{"compound": "methylated amorphous SiO2 with 2.8 × 10¹⁴ Si-CH3/cm² and 1.4 × 10¹⁴ OH/cm² (SiOCH model)", "system": "reaction O-H* + MoCp2H2 → O-MoH2(C5H5)* + CpH (MoCp2H2 = bis(cyclopentadienyl)dihydridomolybdenum), in-plane cell area 1.45 nm², pressure of the gas 10 Pa", "method": "transition-state theory on r²SCAN+rVV10", "remark": "this method missed its lab check on sticking probabilities; one patch of a glass that a learned potential made; the slab may have a lower form", "Arrhenius activation energy of the reaction from the adsorbed state (250 °C) [eV]": 1.77, "log10 of the prefactor of the reaction from the adsorbed state in s⁻¹ (250 °C)": 11.6, "log10 of the rate constant of the reaction from the adsorbed state in s⁻¹ (250 °C)": -5.5, "log10 of the reverse rate constant in s⁻¹ (250 °C)": 2.5, "log10 of the reaction probability per collision (250 °C)": -15.4}